## TaMoSe4 [P-6m2], As substituting for Se (next to 3 Mo), 1 in 16
rev-vdW-DF2 results
remark: doubtful
density of states within about 0.4 eV of the Fermi level: 0.494 states/eV per atom

## monoclinic ZrHfBr5Cl [Cm, monoclinic]
rVV10 results
density of states within about 0.4 eV of the Fermi level: 0.313 states/eV per atom

## orthorhombic SnSi3CGe3 [Pmm2, orthorhombic]
r2SCAN meta-GGA results
density of states within about 0.4 eV of the Fermi level: 0.125 states/eV per atom

## rhombohedral Sn9Si [R3m, rhombohedral], aluminum-on-tin substitution (site 1 of 9), 11.1% Al substitution
GGA-PBEsol results
density of states within about 0.4 eV of the Fermi level: 0.253 states/eV per atom

## trigonal Hf2TiCN2 [P-3m1, trigonal], zirconium-on-titanium substitution, substitution level 1/4
GGA-PBE results
density of states within about 0.4 eV of the Fermi level: 0.335 states/eV per atom

## monoclinic TaSnS3Se [Pm, monoclinic], antimony-on-tin substitution, substitution level 1/4
r2SCAN+rVV10 results
density of states within about 0.4 eV of the Fermi level: 0.273 states/eV per atom

## rhombohedral Zr3O [R-3c, rhombohedral], carbon-on-oxygen substitution, substitution level 1/8
GGA-PBE results
density of states within about 0.4 eV of the Fermi level: 0.659 states/eV per atom

## orthorhombic SiSn [Ama2, orthorhombic], aluminum-on-silicon substitution (3-fold site), substitution level 1/16
GGA-PBEsol results
density of states within about 0.4 eV of the Fermi level: 0.400 states/eV per atom